First-principles data

r2SCAN meta-GGA predicts that tetragonal Ir-Ga compound Ir3Ga [I4/mmm] has a heat of formation of -0.15 eV per atom.